{"compound": "ZrO₂:(In,Ta) in the polar Pca2₁ phase, on 12.5% and 12.5% of cation sites respectively", "system": "zero external stress, single Zr₂₄In₄Ta₄O₆₄ SQS cell, lowest-lying free (unconstrained) switching path found, 32-f.u. cell", "method": "HSE06 on r2SCAN+rVV10 geometries", "remark": "not checked against measurements", "energy barrier to polarisation reversal, ΔEb [meV per formula unit]": 28.9}
{"compound": "the gas-phase dissociation SiF4(NMe3)⁻ (in loosely held pieces) → SiF3(NMe3) + F⁻", "method": "ωB97M-V//ωB97X-D3(BJ)", "remark": "not checked against measurements; the ion is at best metastable; a dipole-bound anion wouldn't show in this basis", "dissociation energy at 0 K [eV]": 2.67}
{"compound": "reaction in which water breaks the Si-Cl bond of aqueous SiCl₃-Cl", "system": "3 additional explicit water molecules, pure water, associative mechanism", "method": "DLPNO-CCSD(T)/CBS//B3LYP-D4 plus ωB97M-V/SMD solvation", "remark": "this method missed its lab check", "Gibbs free energy of the product complex relative to the separated reactants at 25 °C [kJ mol⁻¹]": -21.0}
{"compound": "amorphous mixed oxide of indium, gallium and zinc in the atomic proportions 1:1:2", "system": "Zn atom (bonded to 4 O; 3.84 Å from the defect) at interstitial H (charge +1; as a hydroxyl; nearest metals Ga at 2.5 Å, Zn at 2.6 Å, Zn at 2.6 Å, Ga at 2.7 Å and In at 2.7 Å)", "method": "r²SCAN", "remark": "not checked against measurements; a learned potential made the glass; without the cell's charged background, about 0.2 eV higher per unit of positive charge; with the core hole its sign may differ", "Zn 1s XPS binding energy shift (initial-state approximation) referenced to the mean of all Zn sites in the defect-free film [eV]": -0.04, "ΔEB(Zn 1s, initial state) with respect to the same site in the defect-free cell [eV]": 0.00}
{"compound": "aqueous Si–N bond cleavage in Si(NHSiH₃)₂(OH)-NHSiH₃ (Si3N4 cluster model) by H2O with the assistance of H₃PO₄", "system": "associative attack at 1 molar etchant, with 3 more water molecules included explicitly", "method": "ωB97M-V/SMD//B3LYP-D4", "remark": "this method missed its lab check; the change with temperature is unreliable; ωB97M-V's Si-N barriers are far below those from measured etch rates", "Gibbs free energy of activation ΔG‡ at 80 °C for the greatest climb from the reactants or any previously reached minimum [kJ mol⁻¹]": 67.0, "base-10 logarithm of the per-bond Eyring rate in s⁻¹ at 80 °C and an etchant concentration of 1 mol L⁻¹": 3.0, "Gibbs free energy of activation ΔG‡ at 160 °C for the greatest climb from the reactants or any previously reached minimum [kJ mol⁻¹]": 85.7, "base-10 logarithm of the per-bond Eyring rate in s⁻¹ at 160 °C and an etchant concentration of 1 mol L⁻¹": 2.6}
{"compound": "BHCl(a) → BH(a) + Cl(a) on the Co(0001) facet", "method": "harmonic transition-state theory on r2SCAN+rVV10//rev-vdW-DF2", "remark": "the same calculation in rev-vdW-DF2 missed its lab check on barriers", "log10(k1/s⁻¹), forward step, T = 200 °C": 8.6, "log10(k1/s⁻¹), forward step, T = 300 °C": 9.3, "log10(k1/s⁻¹), forward step, T = 400 °C": 9.8, "lg(k_rev/s⁻¹) at 300 °C, site-normalised, unit coverages": 6.5}
{"compound": "isolated system of one neutral magnesium atom and one neutral iridium atom", "system": "lowest state found, E(AB) − E(A) − E(B)", "method": "scalar-relativistic LDA", "remark": "not checked against measurements", "interatomic potential energy U(r) at r = 0.25 Å [eV]": 8722.4, "interatomic potential energy U(r) at r = 0.3 Å [eV]": 5560.2, "interatomic potential energy U(r) at r = 0.35 Å [eV]": 3727.0, "interatomic potential energy U(r) at r = 0.4 Å [eV]": 2598.0, "interatomic potential energy U(r) at r = 0.45 Å [eV]": 1855.0, "interatomic potential energy U(r) at r = 0.5 Å [eV]": 1343.6}
{"compound": "gas-phase ion-pair formation e⁻ + ScCl2(NEtMe) → ScCl2⁻ + NEtMe⁺ (rearranged) + e⁻", "method": "PBE0-D3(BJ)//ωB97X-D3(BJ)", "remark": "not checked against measurements", "thermochemical threshold Eth(0 K) [eV]": 7.62}
{"compound": "amorphous mixed oxide of indium, gallium and zinc in the atomic proportions 1:2:1", "system": "In atom (bonded to 5 O at 2.03 to 2.26 Å), no defects, quench #4", "method": "LAK on r2SCAN geometries", "remark": "such values missed their lab check, which had only other elements; a learned potential made the glass; the sign means little, as η is near 1", "¹¹⁵In nuclear quadrupole coupling constant (C_Q) [MHz]": 183}
{"compound": "interstitial H in amorphous In-Ga-Zn oxide (In:Ga:Zn = 4:1:1)", "system": "174-atom sample no. 2", "method": "HSE06 + transition-state theory with r2SCAN prefactors", "remark": "a learned potential made the glass; the activation energy is too high, to judge by measurements", "Arrhenius activation energy of the defect diffusivity (q = +1, 100–400 °C) [eV]": 1.21, "Arrhenius pre-exponential of the diffusivity as log10(D0 in cm²/s), q = +1, T = 100–400 °C": -1.9}
{"compound": "beta-Si₃N₄", "system": "point defect P_Si, charge -1, atom: P with 3 N at 1.72 to 1.77 Å, part of the defect", "method": "PBEsol ΔSCF on r2SCAN geometries", "remark": "such values missed their lab check, which had only other elements", "P 2p XPS chemical shift vs. P on the Si site (q = +1) [eV]": -3.20}
{"compound": "hydroxylated α-cristobalite SiO₂(101) with 4.9 single silanols per nm²", "system": "reaction O-Mo(NtBu)2(NMe2)* → O-MoH(NtBu)2* + MeN=CH2 (β-hydride elimination; following O-H* + Mo(NtBu)2(NMe2)2 → O-Mo(NtBu)2(NMe2)* + HNMe2; the grafted Mo is bonded to one O of the surface), 1.63 nm² slab cell", "method": "rev-vdW-DF2//r2SCAN+rVV10", "remark": "not checked against measurements", "forward activation energy [eV]": 2.15, "reverse activation barrier measured from the adsorbed final state [eV]": 0.51, "energetic span δE, max(Ej − Ei) with state j after state i, desorption included [eV]": 2.23}
{"compound": "amorphous HfO₂ with 6.7 OH/nm²", "system": "reaction O-H* + Hf(NMe2)4 → O-Hf(NMe2)3* + HNMe2 (Hf(NMe2)4 = tetrakis(dimethylamido)hafnium) at a full inhibitor layer of 1,3-dimethylimidazol-2-ylidene (bound by IMe + H* → C5H9N2*; 0.8 per nm²), in-plane cell area 1.19 nm², pressure of the gas 10 Pa", "method": "transition-state theory on rev-vdW-DF2//r2SCAN+rVV10", "remark": "not checked against measurements; crowded by its periodic images; one patch of a glass that a learned potential made; with estimated vibrations", "lg(r_net / s⁻¹) per site, competing pathways excluded, T = 150 °C": 4.1, "lg(r_net / s⁻¹) per site, competing pathways excluded, T = 250 °C": 4.1, "lg(r_net / s⁻¹) per site, competing pathways excluded, T = 350 °C": 4.0}
{"compound": "Al:Hf₀.₅Zr₀.₅O₂ in the antipolar Pbca phase, 6.25 cation% Al, with compensating V_O on 1.56% of O sites", "system": "lattice-matched to the polar phase's (111) plane under -1% biaxial strain, own minimum-energy orientation, cation disorder from a single Hf₁₅Zr₁₅Al₂O₆₃ SQS", "method": "HSE06 on r2SCAN+rVV10 geometries", "remark": "not checked against measurements", "calculated band-gap energy (counting any defect levels) [eV]": 5.22}
{"compound": "reaction Mo((CH3)3CNH)((CH3)3CN)(NH2)* → Mo((CH3)3CNH2)((CH3)3CN)(NH)* on Mo/N-terminated β-Mo2N(001)", "method": "harmonic transition-state theory on RPBE//rev-vdW-DF2", "remark": "the program warned about an electronic state", "log10(k1/s⁻¹), forward step, T = 200 °C": 4.6, "log10(k1/s⁻¹), forward step, T = 300 °C": 6.3, "log10(k1/s⁻¹), forward step, T = 400 °C": 7.5}
{"compound": "gas-phase dissociation Hf(MeCp)2Me(OMe) → Hf(MeCp)2Me + OCH3", "method": "PBE0-D3(BJ)//ωB97X-D3(BJ)", "remark": "not checked against measurements", "bond dissociation energy D_0 [eV]": 4.40}